DFT results

BaSr5As3 (C2/c); DFT (r2SCAN); theoretical band gap E_g: 0.26 eV
Sr2Ta4H13 (F-43m), (3 3 1) face; DFT (r2SCAN) (remark: perhaps lowered by a distortion); surface formation energy: 1.05 J/m²
Cd5InSb2As3 (Cc), (100) surface; r²SCAN+rVV10; surface formation energy: 0.63 J/m²
Sc3AlO6 (R-3); DFT (r2SCAN); shear modulus: 95 GPa; E: 246 GPa
BaMo2O2(P2O7)2 (P21/c); r²SCAN+U; bulk modulus B: 69 GPa
LiGaP4O12 (Pbcn); r²SCAN+rVV10; shear modulus: 32 GPa; E: 77 GPa
VSeF2 (Pmmn); r²SCAN+U+rVV10; mass density: 3.91 g/cm³; signed distance to the hull of all other phases (positive above): 69 meV per atom
Ru2WO6 (P21/c); DFT (r2SCAN); signed distance to the hull of all other phases (positive above): 26 meV per atom; DOS(E_F): 0.34 per eV per atom
Fe2ZnGa4 (I4/mmm); DFT (r2SCAN); net magnetization: 0.00 μB per atom
Ti4Cr2AlSn (Pmmm); DFT (r2SCAN); mass density: 5.51 g/cm³; signed distance to the hull of all other phases (positive above): 106 meV per atom; crystal binding energy relative to isolated atoms: 4.26 eV atom⁻¹; DOS(E_F): 0.78 per eV per atom
La2MgIn (Fm-3m); DFT (r2SCAN); enthalpy of formation: -0.41 eV atom⁻¹
Cs2BaI4 (R-3); DFT (r2SCAN); shear modulus: 5 GPa; E: 12 GPa
Cs2PbCdO4 (I-4), (1 0 0) face; DFT (r2SCAN); surface formation energy: 0.46 J/m²
KGeSe3 (Cc); DFT (r2SCAN); mean atomic volume: 31.2 Å3/atom
TiTa2W2B4C3 (P-6m2); DFT (r2SCAN); theoretical band gap E_g: 0.00 eV
MgMnPd2 (Pmma); DFT (r2SCAN); mean atomic volume: 15.4 Å3/atom